{"formula": "LiCu2Si", "sg": "Fm-3m, No. 225", "case": "Fe_Cu, 1/16 substitution", "xc": "r²SCAN+rVV10", "substitution energy [eV]": 0.35}